Br3 Cl3 Rb2 Te1 (space group R3m), +1.5% uniaxial strain along [11-20] by MACE-MPA-0 (machine-learned potential) -> strain energy 0.192 meV/atom, σ_uniaxial (tensile > 0) 0.136 GPa
beta-quartz silicon(IV) oxide, +1.5% biaxial strain in the (10-10) plane by DFT-PBE -> strain energy 4.067 meV/atom, average of the two in-plane principal stresses (tension taken as positive) 3.097 GPa
Ag1 Li1 Nb1 Zr1 (space group Pmm2), +2% biaxial strain in the (100) plane, other dimensions held by PBEsol+D3(BJ)-ATM (remark: doubtful) -> strain energy 9.642 meV/atom
ordered Hf0.75Zr0.25O2 (space group P-42m), +2% uniaxial strain along [001], other dimensions held by DFT-PBEsol -> strain energy 4.013 meV/atom, σ_uniaxial (tensile > 0) 5.688 GPa
NaRb3H4 (space group Pmmm), -1% uniaxial strain along [010] by CHGNet 0.3.0 (machine-learned potential) -> strain energy 0.259 meV/atom, σ_uniaxial (tensile > 0) -0.362 GPa
Hf1 Mg1 O8 Ta2 (space group C2), +1% uniaxial strain along [001] by SevenNet-l3i5 (machine-learned potential) -> strain energy 0.998 meV/atom, σ_uniaxial (tensile > 0) 2.834 GPa
Cu1 Zr1 (space group Cm), -1% biaxial strain in the (001) plane by EAM (force field) (remark: doubtful: it relaxed to a cell whose proportions differ from the given one's by over 8%) -> strain energy 3.004 meV/atom, average of the two in-plane principal stresses (tension taken as positive) -2.587 GPa
dinickel germanide (space group P6_3/mmc), +2% biaxial strain in the (0001) plane, other dimensions held by PET-MAD-S 1.6 (machine-learned potential) -> strain energy 13.40 meV/atom, average of the two in-plane principal stresses (tension taken as positive) 8.826 GPa
As2 B1 In2 Sb1 (space group Imm2), -0.75% biaxial strain in the (001) plane by DFT (LDA) -> strain energy 0.935 meV/atom, average of the two in-plane principal stresses (tension taken as positive) -0.844 GPa
Bi1 N4 Nb1 Zn2 (space group Pm), +1.5% biaxial strain in the (010) plane by DFT-PBEsol -> strain energy 3.936 meV/atom, average of the two in-plane principal stresses (tension taken as positive) 3.395 GPa
Cd2 O8 S1 Se1 (space group Amm2), +0.8% biaxial strain in the (001) plane by CHGNet 0.3.0+D3(BJ) (machine-learned potential) -> strain energy 0.641 meV/atom, average of the two in-plane principal stresses (tension taken as positive) 0.909 GPa
Pd3Ag3Sn2 (space group Pmm2), -2.4% biaxial strain in the (100) plane by PET-MAD-S 1.6 (machine-learned potential) -> strain energy 10.60 meV/atom, average of the two in-plane principal stresses (tension taken as positive) -4.359 GPa
Ag1 Li3 Ni3 O8 (space group R-3m), +1% biaxial strain in the (0001) plane by SevenNet-l3i5 (machine-learned potential) -> strain energy 1.159 meV/atom, average of the two in-plane principal stresses (tension taken as positive) 1.842 GPa
hexagonal diamond Si (space group P63/mmc), -2.25% biaxial strain in the (0001) plane by MACE-MPA-0 (machine-learned potential) -> strain energy 13.89 meV/atom, average of the two in-plane principal stresses (tension taken as positive) -4.957 GPa
ordered Sn0.5Ge0.5Se0.75Te0.25 (space group Pm), +0.75% biaxial strain in the (001) plane by rev-vdW-DF2 -> strain energy 0.518 meV/atom, average of the two in-plane principal stresses (tension taken as positive) 0.543 GPa
wurtzite beryllium telluride, -2.4% biaxial strain in the (0001) plane by GFN1-xTB (tight binding) -> strain energy 17.16 meV/atom, average of the two in-plane principal stresses (tension taken as positive) -5.533 GPa
ordered LiTa0.5Nb0.5O3 (space group R-3), +2.4% biaxial strain in the (0001) plane by MACE-MPA-0 (machine-learned potential) -> strain energy 9.389 meV/atom, average of the two in-plane principal stresses (tension taken as positive) 5.469 GPa
B4 Rh5 (space group P6_3/mmc), +2.4% biaxial strain in the (10-10) plane by DFT-PBEsol -> strain energy 11.62 meV/atom, average of the two in-plane principal stresses (tension taken as positive) 7.249 GPa
Cu2 In1 O4 Sc1 (space group C2/m), -1.5% biaxial strain in the (010) plane by DFT (LDA) -> strain energy 5.787 meV/atom, average of the two in-plane principal stresses (tension taken as positive) -4.812 GPa
Ge1 O6 Si2 (space group C222), +1.6% uniaxial strain along [100] by rigid-ion Morse (force field) -> strain energy 1.407 meV/atom, σ_uniaxial (tensile > 0) 1.906 GPa
CdHgZn2S4 (space group Cm), -3% biaxial strain in the (100) plane by Stillinger-Weber (force field) -> strain energy 17.47 meV/atom, average of the two in-plane principal stresses (tension taken as positive) -3.954 GPa
ordered InTe0.5Se0.25S0.25 (space group P3m1), +4.5% biaxial strain in the (0001) plane, other dimensions held by PET-MAD-S 1.6+D3(BJ) (machine-learned potential) -> strain energy 30.85 meV/atom, average of the two in-plane principal stresses (tension taken as positive) 3.184 GPa
ordered Ge0.375Si0.625 (space group Cm), +1.5% biaxial strain in the (100) plane by Tersoff (force field) -> strain energy 5.181 meV/atom, average of the two in-plane principal stresses (tension taken as positive) 2.452 GPa
NaLuS2 (space group R-3m), +3% uniaxial strain along [1-100] by DFT (r2SCAN) -> strain energy 6.296 meV/atom, σ_uniaxial (tensile > 0) 3.193 GPa
ordered PdNiSi0.5Ge1.5 (space group Pm), +2% biaxial strain in the (001) plane by MACE-MPA-0 (machine-learned potential) -> strain energy 5.984 meV/atom, average of the two in-plane principal stresses (tension taken as positive) 3.181 GPa
4H-germanium, +3.38% shear strain between [1-100] and [0001] by DFT-PBEsol -> strain energy 3.089 meV/atom, shear stress τ 1.302 GPa
As1 Mg1 Na1 (space group P4/nmm), -1.2% biaxial strain in the (001) plane by PBE+D3(BJ) -> strain energy 1.570 meV/atom, average of the two in-plane principal stresses (tension taken as positive) -0.983 GPa
Al1 B1 Sb2 (space group R3m), +2.25% biaxial strain in the (0001) plane by PET-MAD-S 1.6 (machine-learned potential) -> strain energy 9.371 meV/atom, average of the two in-plane principal stresses (tension taken as positive) 2.734 GPa
ordered InP0.5Sb0.5 (space group R3m), +1.5% shear strain between [1-100] and [11-20] by DFT (r2SCAN) -> strain energy 0.454 meV/atom, shear stress τ 0.370 GPa
ordered Si0.5Ge0.5 (space group Cm), -0.8% biaxial strain in the (001) plane by CHGNet 0.3.0 (machine-learned potential) -> strain energy 0.612 meV/atom, average of the two in-plane principal stresses (tension taken as positive) -0.566 GPa
C2 Mo1 Si1 (space group P6_3mc), +2% uniaxial strain along [0001], other dimensions held by PET-OMat-S (machine-learned potential) -> strain energy 5.929 meV/atom, σ_uniaxial (tensile > 0) 7.964 GPa
AlGa3B4N4P4 (space group P-6m2), +2% biaxial strain in the (0001) plane by PBE+D3(BJ) -> strain energy 19.84 meV/atom, average of the two in-plane principal stresses (tension taken as positive) 10.43 GPa